Formula & Space group & Functional & Result \\
\hline
antiperovskite Y$_3$SnC & - & DFT-r2SCAN & shortest Y–C bond length 2.44 Å; shortest Y–Sn bond length 3.46 Å \\
Nb2GeC MAX phase & P63/mmc & DFT-r2SCAN & electric field gradient V$_{zz}$ at Nb 0.02 ×10²¹ V/m²; electric field gradient V$_{zz}$ at Ge -13.2 ×10²¹ V/m²; quadrupole asymmetry parameter for germanium 0.00; magnitude of C$_Q$(Ge) 62.7 MHz; highest-frequency Ge NQR line 10.4 MHz; electric field gradient V$_{zz}$ at C -0.03 ×10²¹ V/m² \\